Crystal	Symmetry	System	Theory	Work function Φ [eV]
Ti2Pt3Zn	C2/m	(100) surface, 4.1 Å film	r2SCAN+rVV10	4.21
AgAuMgY	-	slab model of the (110) surface, ≈7 Å thick, Ag → Hg substitution at the outermost Ag sites	TM	3.59
Ga₃GePd₂Y₃(10-10) slab	P-62m	film thickness 6.4 Å	LDA	3.01
CuGeHf₂	-	slab model of the (010) surface, thickness ≈ 8 Å, indices referred to the ordered cell, Ni substituted for the outermost Cu	PBEsol	3.94
GeLaPRu₂(100) slab	I4mm	film thickness 4.1 Å	r2SCAN+SOC	4.12
MgZr2Au3	P4/mmm	(110) surface, 8.7 Å film	PBEsol	3.99
C₄OTi₅(001) slab	Immm	film thickness 15.2 Å	PBEsol	3.61
CdO	-	(10-10) film, about 13 Å thick, with Se for the outermost O	TASK	4.94
MoW₄(100) slab	I4/m	film thickness 3.5 Å	r²SCAN	4.36
CoSn₄(001) slab	I4₁/acd	film thickness 5.8 Å	LDA	4.47
β-MoGe2	I4/mmm	(100) surface, 8.2 Å film	PBEsol	4.70
Sc5SbSe4	Immm	(010) surface, 9.7 Å film	LDA	3.42